Computed values

Task: estimate the harmonic transition-state theory on r2SCAN+rVV10//rev-vdW-DF2 result for the reaction Ru(Cp)* → Ru* + (Cp)* on Al-terminated RuAl(100) precovered with 7.4 Al per nm² (1.07 nm² cell) (remark: the same calculation in rev-vdW-DF2 missed its lab check on clean surfaces' barriers; DFT didn't follow the whole path).
Answer: log10 of the forward rate constant in s⁻¹ at 200 °C -12.3, log10 of the forward rate constant in s⁻¹ at 300 °C -7.9, log10 of the forward rate constant in s⁻¹ at 400 °C -4.8 and log10 kb (s⁻¹ per site, unit coverages) at 300 °C 10.0

Task: estimate the HSE06 result for Li on Mg's site next to N on O's site in MgO (Fm-3m) (charge +1, spin 1/2, about C1 symmetry, nucleus: Li with 1 N at 1.90 Å and 5 O at 1.92 to 2.30 Å, part of the defect, 1.9 Å from the atom with the most spin) (remark: this charge is never the stable one).
Answer: ⁷Li principal hyperfine coupling constant of smallest magnitude 2.87 MHz, intermediate-magnitude principal component of the ⁷Li HFC tensor -4.84 MHz and largest-magnitude principal component of the ⁷Li HFC tensor -5.12 MHz

Task: estimate the rev-vdW-DF2 result for the band of the wag of NH2 bonded to Al (the lower in wavenumber of 2 such; one mode per cell) at the reacting site after the step N-H* + HfCl4 → N-HfCl3* + HCl on AlN(10-10) with 1 ML NH2 atop surface Al and 1 ML H atop surface N (one per site) (simulation cell of 0.9 nm²) (remark: the product may have lower forms; less sure, as it couples to atoms that were held).
Answer: harmonic frequency ω 611 cm^-1

Task: estimate the RPBE result for a 3-atom Sb cluster on Ru(0001) covered by a full monolayer of H in fcc hollow sites (adsorbed without reacting with the surface) (remark: the same calculation in r2SCAN+rVV10 missed its lab check).
Answer: total energy difference, heaped or upright configuration minus flat-lying configuration 1.55 eV

Task: estimate the rev-vdW-DF2//r2SCAN+rVV10 result for InMe3 adsorbed on bare 4H-SiC(11-20) (coverage 0.93 × 10¹⁴ cm⁻², molecular state) (remark: the same calculation in r2SCAN+rVV10 missed its lab check; partly dissociated, with a bond stretched by over 18%; at best metastable, as a reacted form is lower in r2SCAN+rVV10).
Answer: adsorption energy, defined as E(adsorbate/surface) − E(surface) − E(free adsorbate) -2.72 eV

Q: What does r2SCAN+rVV10 give for a gain peak (mostly the O-H stretch of hydrogen-bonded OH bonded to Si) in the infrared difference spectrum (after less before, reacting groups only, field normal to the surface, 20 cm-1 line width) of the step O-Ru(C5H5)* + H2O + H2O → O-Ru(OH)* + CpH + H2O (earlier: RuCp2 binds at O-H and loses Cp as CpH) on α-cristobalite SiO2(101) surface with 4.9 single silanol groups per nm² (simulation cell of 1.6 nm²) (remark: such values missed their lab check in r2SCAN+rVV10; the product may have lower forms)?
A: The harmonic frequency ω is 3307 cm^-1.

Task: estimate the r2SCAN+rVV10 result for a 5-atom Mg cluster on bare β-Si3N4(0001) (unreacted with the surface) (remark: this method missed its lab check; an atom lies within the surface; the surface is metastable, as it has a lower form; the flat form isn't level).
Answer: total energy difference, heaped or upright configuration minus flat-lying configuration 1.27 eV

Q: What does ωB97X-D3(BJ) give for gaseous WCl5(py)⁻ (triplet, anion of: pentachloro(pyridine)tungsten)?
A: The shortest central atom–ligand distance d(W–Cl) is 2.360 angstrom, the longest centre–ligand distance r_max(W–Cl) is 2.366 angstrom, the tungsten–nitrogen distance is 2.229 angstrom, the minimum Cl-W-Cl angle is 90 degrees, the max. bond angle Cl-W-Cl is 174 degrees and the smallest angle subtended at tungsten by its chlorine and nitrogen neighbours is 87 degrees.